First-principles data

We ran r2SCAN on orthorhombic Mg₂Cd₃Se₄Te in Imm2 and found that its electron band mass is 0.15 mₑ. When monoclinic calcium lead telluride CaPb₂Te₃ in C2/m is calculated with PBEsol, the electron band mass is 0.16 mₑ. We ran HSE06 on cubic pyrochlore Ca₂Ta₂O₇ (+2% biaxial strain in the (001) plane) and found that its electron band mass is 0.71 mₑ. When orthorhombic AgSbF₄ in Pmn2₁ is calculated with r2SCAN, the electron band mass is 0.60 mₑ. We ran r2SCAN on Be3HgS4 in P-43m (on the lattice of Be3HgSe4) and found that its electron band mass is 0.21 mₑ. When tetragonal Al₅PSb₄ in I4̄ (at 3 GPa) is calculated with HSE06 (remark: doubtful), the electron band mass is 0.32 mₑ. We ran PBEsol on rhombohedral zinc lead tin oxide ZnPbSn₂O₆ in R3 and found that its electron band mass is 0.49 mₑ. We ran PBEsol+D3(BJ) on triclinic C₁₁H₂₄Cl₆In₂Te₂ in P1̄ and found that its electron band mass is 1.70 mₑ.